Simulation summary

formula	space group	case	functional	remark	E_vac − E_F [eV]
Ba2MgAu	-	(110) thin film, ≈8-Å-thick layer with the outermost Au substituted by Cu, indices in the ordered crystal's lattice basis	rev-vdW-DF2	-	2.7
CoMnS3	P21/m, No. 11	(010) surface plane, film thickness 11.4 Å	PBEsol	doubtful	5.4
MgPt2Ni	I4/mmm, No. 139	(100) surface plane, film thickness 3.9 Å	HSE06	doubtful	4.2
Sc4Rh3Cu	P4/mmm, No. 123	(110) surface plane, film thickness 9.0 Å	HSE06	-	3.9
CaV2Ga4	I4/mmm	(101) surface, 12.1 Å film	rMS-RPBEl	-	4.5
Mn4FePtNi4	P4/m	(110) surface, 14.1 Å film	HSE06	-	3.7
Au3Ag	P63/mmc, No. 194	(0001) surface plane, film thickness 9.6 Å	HSE06	doubtful	4.9
Ca2AgIn	-	(100) thin film, thickness ≈ 10 Å, indexed as {110} in the underlying cubic cell, La substituted for the outermost Ca	vdW-DF2	-	3.4